First-principles data

At the r2SCAN+rVV10 with HSE06 band edges level, S on Al's site in AlPS4 [P-42c] shows a charge-state transition level (0/1-) referenced to the VBM of 1.51 eV and a charge-state transition level (0/1-) under the CBM of 2.22 eV. According to DFT (r2SCAN), alpha-Cu$_2$P$_2$O$_7$ has an enthalpy of formation of -1.8 eV atom⁻¹. At the DFT (r2SCAN) level, the (01-15) face of palmierite-type Nb$_2$Ba$_3$O$_8$ [R-3m] (terminated by O over 2 O) shows a shift of the outer O atoms toward the vacuum, relative to the slab midplane of -0.14 Å. According to DD-RSH-CAM, Te on Sb's site in Ca5Ga2Sb6 [Pbam] (site 4h at 0.16 0.09 0.5) has a charge-state transition level (1+/0) referenced to the VBM of 0.33 eV and a charge-state transition level (1+/0) under the CBM of 0.01 eV. According to HSE06 on a learned potential's paths, O vacancy (V$_\text{O}$) diffusion in kusachiite (CuBi$_2$O$_4$) (ion charge: -2, path: the easiest) has a migration barrier of 0.63 eV. According to DFT (r2SCAN), a defect pair of Zr replacing Hf and Si replacing Hf in HfO$_2$ [Pca2$_1$] has a pairing energy (Si$_\text{Hf}$[1+] + Zr$_\text{Hf}$[0] -> (Si$_\text{Hf}$-Zr$_\text{Hf}$)[1+], positive = bound) of 0.03 eV, a pairing energy (Si$_\text{Hf}$[0] + Zr$_\text{Hf}$[0] -> (Si$_\text{Hf}$-Zr$_\text{Hf}$)[0], positive = bound) of 0.02 eV, a pairing energy (Si$_\text{Hf}$[1-] + Zr$_\text{Hf}$[0] -> (Si$_\text{Hf}$-Zr$_\text{Hf}$)[1-], positive = bound) of 0.03 eV and a pairing energy (Si$_\text{Hf}$[2-] + Zr$_\text{Hf}$[0] -> (Si$_\text{Hf}$-Zr$_\text{Hf}$)[2-], positive = bound) of 0.05 eV. At the DFT (r2SCAN) level, a disordered solid solution of ZnTi$_x$Ge$_{1-x}$O$_3$ (x = 0.125) [R-3] shows a mean Ti–O NN distance of 1.96 Å and a mean Ge–O NN distance of 1.90 Å. At the DFT (r2SCAN) level, the (100) face of tetragonal PdF$_2$ (terminated by F over Pd, from the bulk band edges) shows an ionization potential (IP) of 7.2 eV.